transition-state theory on rev-vdW-DF2//r²SCAN+rVV10 (no better than guessing on published processes) predicts that the initial uptake of RuO4 after the inhibitor acetylacetone (enol) (100 Pa; a layer with a one-molecule gap in each cell wherever it stays) on TiN(100) (bare) versus OH-terminated a-SiO₂ at 4.1 per nm² (precursor pressure of 10 Pa) (remark: this method missed its lab check on sticking probabilities; first steps on ideal surfaces, not a film's selectivity; one patch of a glass that a learned potential made; the limits are for a further step that takes 1 s or no time; the slab has a lower form; this approach missed its lab check on selectivity; uptake on TiN(100) is rough) has a lower limit of log10 of the uptake rate on TiN(100) over that on SiO2 (150 °C) of 12.2, a lower limit of log10 of the uptake rate on TiN(100) over that on SiO2 (250 °C) of 10.7, a lower limit of log10 of the uptake rate on TiN(100) over that on SiO2 (350 °C) of 9.6, a upper limit of log10 of the uptake rate on TiN(100) over that on SiO2 (150 °C) of 24.7, a upper limit of log10 of the uptake rate on TiN(100) over that on SiO2 (250 °C) of 23.1 and a upper limit of log10 of the uptake rate on TiN(100) over that on SiO2 (350 °C) of 21.9.